Calculated properties

L12 NbZn3 (Pm-3m), (110) top surface, current in that plane and perpendicular to [001], single crystal with fully diffuse surfaces | r2SCAN + a Boltzmann size-effect model (remark: not checked against measurements; its bulk resistivity comes from a calculation that missed its lab check) | thin-film resistivity at 295 K (5 nm thick): 23.3 μΩ cm | thin-film resistivity at 295 K (10 nm thick): 17.7 μΩ cm | thin-film resistivity at 295 K (20 nm thick): 14.6 μΩ cm
YCo2Si2 (I4/mmm), (111) top surface, current along [1-10], single crystal with fully diffuse surfaces | r2SCAN + a Boltzmann size-effect model (remark: not checked against measurements; its bulk resistivity comes from a calculation that missed its lab check) | thin-film resistivity at 295 K (5 nm thick): 31.3 μΩ cm | thin-film resistivity at 295 K (10 nm thick): 24.0 μΩ cm | thin-film resistivity at 295 K (20 nm thick): 20.1 μΩ cm
LuOs2Si2 (I4/mmm), (110) top surface, current along [1-11], single crystal with fully diffuse surfaces | r2SCAN + a Boltzmann size-effect model (remark: not checked against measurements; its bulk resistivity comes from a calculation that missed its lab check) | thin-film resistivity at 295 K (5 nm thick): 26.5 μΩ cm | thin-film resistivity at 295 K (10 nm thick): 22.4 μΩ cm | thin-film resistivity at 295 K (20 nm thick): 20.4 μΩ cm
Nb2B3 (Cmcm), (011) top surface, current in that plane and perpendicular to [100], single crystal with fully diffuse surfaces | r2SCAN + a Boltzmann size-effect model (remark: not checked against measurements; its bulk resistivity comes from a calculation that missed its lab check) | thin-film resistivity at 295 K (5 nm thick): 31.1 μΩ cm | thin-film resistivity at 295 K (10 nm thick): 23.9 μΩ cm | thin-film resistivity at 295 K (20 nm thick): 20.0 μΩ cm
L21 Ru2NbAl, (110) top surface, current along [1-10], single crystal with fully diffuse surfaces | r2SCAN + a Boltzmann size-effect model (remark: not checked against measurements; its bulk resistivity comes from a calculation that missed its lab check; it has a gap in HSE06, so may be no metal) | thin-film resistivity at 295 K (5 nm thick): 283 μΩ cm | thin-film resistivity at 295 K (10 nm thick): 180 μΩ cm | thin-film resistivity at 295 K (20 nm thick): 120 μΩ cm
C40 VSi2 (P6222), (0001) top surface, current along [11-20], single crystal with fully diffuse surfaces | r2SCAN + a Boltzmann size-effect model (remark: not checked against measurements; its bulk resistivity comes from a calculation that missed its lab check) | thin-film resistivity at 295 K (5 nm thick): 83.0 μΩ cm | thin-film resistivity at 295 K (10 nm thick): 76.6 μΩ cm | thin-film resistivity at 295 K (20 nm thick): 73.1 μΩ cm
C54 TiSi2 (Fddd), (011) top surface, current in that plane and perpendicular to [100], single crystal with fully diffuse surfaces, with a the shortest axis and c the longest | r2SCAN + a Boltzmann size-effect model (remark: not checked against measurements; its bulk resistivity comes from a calculation that missed its lab check) | thin-film resistivity at 295 K (5 nm thick): 28.5 μΩ cm | thin-film resistivity at 295 K (10 nm thick): 20.4 μΩ cm | thin-film resistivity at 295 K (20 nm thick): 15.8 μΩ cm
L10 PdCd, (100) top surface, current in that plane and perpendicular to [010], single crystal with fully diffuse surfaces | r2SCAN + a Boltzmann size-effect model (remark: not checked against measurements; its bulk resistivity comes from a calculation that missed its lab check) | thin-film resistivity at 295 K (5 nm thick): 11.7 μΩ cm | thin-film resistivity at 295 K (10 nm thick): 7.22 μΩ cm | thin-film resistivity at 295 K (20 nm thick): 4.75 μΩ cm
Cu2HfIn (Fm-3m), (110) top surface, current along [1-10], single crystal with fully diffuse surfaces | r2SCAN + a Boltzmann size-effect model (remark: not checked against measurements; its bulk resistivity comes from a calculation that missed its lab check) | thin-film resistivity at 295 K (5 nm thick): 26.6 μΩ cm | thin-film resistivity at 295 K (10 nm thick): 19.8 μΩ cm | thin-film resistivity at 295 K (20 nm thick): 16.1 μΩ cm
Cu3Sn (P63/mmc), (10-10) top surface, current in that plane and perpendicular to [0001], single crystal with fully diffuse surfaces | r2SCAN + a Boltzmann size-effect model (remark: not checked against measurements; its bulk resistivity comes from a calculation that missed its lab check) | thin-film resistivity at 295 K (5 nm thick): 15.1 μΩ cm | thin-film resistivity at 295 K (10 nm thick): 11.6 μΩ cm | thin-film resistivity at 295 K (20 nm thick): 9.63 μΩ cm
CsCl-type IrAl, (001) top surface, current in that plane and perpendicular to [100], single crystal with fully diffuse surfaces | r2SCAN + a Boltzmann size-effect model (remark: not checked against measurements; its bulk resistivity comes from a calculation that missed its lab check) | thin-film resistivity at 295 K (5 nm thick): 37.3 μΩ cm | thin-film resistivity at 295 K (10 nm thick): 21.4 μΩ cm | thin-film resistivity at 295 K (20 nm thick): 12.8 μΩ cm
TaPd2 (Immm), (110) top surface, current in that plane and perpendicular to [1-10], single crystal with fully diffuse surfaces | r2SCAN + a Boltzmann size-effect model (remark: not checked against measurements; its bulk resistivity comes from a calculation that missed its lab check) | thin-film resistivity at 295 K (5 nm thick): 52.9 μΩ cm | thin-film resistivity at 295 K (10 nm thick): 41.9 μΩ cm | thin-film resistivity at 295 K (20 nm thick): 35.9 μΩ cm
PtCd (P4/mmm), (001) top surface, current along [100], single crystal with fully diffuse surfaces | r2SCAN + a Boltzmann size-effect model (remark: not checked against measurements; its bulk resistivity comes from a calculation that missed its lab check) | thin-film resistivity at 295 K (5 nm thick): 21.0 μΩ cm | thin-film resistivity at 295 K (10 nm thick): 13.4 μΩ cm | thin-film resistivity at 295 K (20 nm thick): 9.01 μΩ cm
half-Heusler MgAuSn, (111) top surface, current in that plane and perpendicular to [10-1], single crystal with fully diffuse surfaces | r2SCAN + a Boltzmann size-effect model (remark: not checked against measurements; its bulk resistivity comes from a calculation that missed its lab check) | thin-film resistivity at 295 K (5 nm thick): 20.1 μΩ cm | thin-film resistivity at 295 K (10 nm thick): 13.8 μΩ cm | thin-film resistivity at 295 K (20 nm thick): 10.4 μΩ cm
LaPd (Cmcm), (001) top surface, current along [100], single crystal with fully diffuse surfaces | r2SCAN + a Boltzmann size-effect model (remark: not checked against measurements; its bulk resistivity comes from a calculation that missed its lab check) | thin-film resistivity at 295 K (5 nm thick): 33.8 μΩ cm | thin-film resistivity at 295 K (10 nm thick): 28.5 μΩ cm | thin-film resistivity at 295 K (20 nm thick): 25.8 μΩ cm
Ti2PbC MAX phase, (10-11) top surface, current along [-12-10], single crystal with fully diffuse surfaces | r2SCAN + a Boltzmann size-effect model (remark: not checked against measurements; its bulk resistivity comes from a calculation that missed its lab check) | thin-film resistivity at 295 K (5 nm thick): 25.0 μΩ cm | thin-film resistivity at 295 K (10 nm thick): 19.8 μΩ cm | thin-film resistivity at 295 K (20 nm thick): 17.1 μΩ cm